First-principles data

Task: estimate the DFT-PBEsol result for Cd4 S3 Se1 (P-43m, no. 215).
Answer: isotropic shear modulus μ (Hill approximation) 17.14 GPa, VRH-averaged elastic modulus E 46.90 GPa, energy relative to the composition-weighted average of CdSe and CdS in their F-43m forms 4.499 meV/atom, Poisson's ratio from the Hill-averaged bulk and shear moduli 0.368, longitudinal wave velocity of the polycrystalline aggregate 4.031 km/s and shear sound speed (polycrystalline) 1.840 km/s

Q: What does SevenNet-l3i5 (machine-learned potential) give for Nd1 O8 Ta2 Y1 (P2, no. 3)?
A: The isotropic shear modulus μ (Hill approximation) is 63.08 GPa, the VRH-averaged elastic modulus E is 163.2 GPa, the maximum zone-centre vibrational frequency of the computational cell is 781.3 cm-1 and the energy relative to the composition-weighted average of NdTaO4 and YTaO4 in their P2/c forms is 4.386 meV/atom.

Task: estimate the Stillinger-Weber (force field) result for Cd3Zn2S3Se2 (R3m).
Answer: isotropic shear modulus μ (Hill approximation) 38.58 GPa, VRH-averaged elastic modulus E 96.99 GPa, C11 120.8 GPa, C12 39.81 GPa, C13 37.70 GPa and C33 127.3 GPa

Q: What does PET-OMat-S (machine-learned potential) give for Ge3Si7 (Imm2)?
A: The isotropic shear modulus μ (Hill approximation) is 56.62 GPa and the VRH-averaged elastic modulus E is 136.5 GPa.